- baddeleyite-type HfO₂, substitutional arsenic on the hafnium site, μ_tot(q = -3) = 0 μB, μ_tot(q = -4) = 1 μB: DFT-r2SCAN (remark: one charge is never the lowest (negative U); the same atoms are lower as another defect; a lower electronic state was found; it has rearranged away from the named sites; one vibration describes it poorly; one charge would lose its carrier to a band; from an extrapolated curve; such values missed their lab check) Huang–Rhys S of the final charge state -4 after a vertical transition at the geometry of charge state -3 110
- β-Si₃N₄ (P6₃/m), substitutional boron on the silicon site next to an interstitial hydrogen atom, N↑ − N↓ equivalent to 1 μB at q = -1 and 0 μB at q = -2, higher-lying local minimum at q = -2: DFT-HSE06 (remark: one charge is never the lowest (negative U); it has rearranged away from the named sites; the pair isn't bound at some charges; one vibration describes it poorly; such values missed their lab check) Huang–Rhys S of the final charge state -1 after a vertical transition at the geometry of charge state -2 37, effective vibrational energy ħΩ of the charge -1 state along the -1/-2 configuration coordinate 53 meV, Huang–Rhys S of the final charge state -2 after a vertical transition at the geometry of charge state -1 16, effective vibrational energy ħΩ of the charge -2 state along the -1/-2 configuration coordinate 106 meV, luminescence band width at 0 K for capture of an electron by the defect with charge -1 0.46 eV, PL band width W(0 K) for hole capture by the -2 state 0.61 eV
- low quartz (SiO₂), substitutional carbon on the oxygen site, N↑ − N↓ equivalent to 1 μB at q = +1 and 2 μB at q = 0, higher-lying local minimum at q = 0: DFT-HSE06 (remark: one charge is never the lowest (negative U); one vibration describes it poorly; from an extrapolated curve; such values missed their lab check) Huang–Rhys S of the final charge state 0 after a vertical transition at the geometry of charge state +1 160